r2SCAN+rVV10 gives a top Ni atom (originally bonded to 5 F) carrying 1 py (py = pyridine) on NiF2 (110) surface (simulation cell with a 1.20 nm² cross-section parallel to the surface) a q_Bader(Ni) of 1.43 e, a combined Bader charge of the ligands of 0.16 e, a displacement of the Ni atom away from the surface of 0.16 Å, a shortest Ni–surface bond length of 2.02 Å and a number of unbroken bonds between the Ni atom and the surface of 5.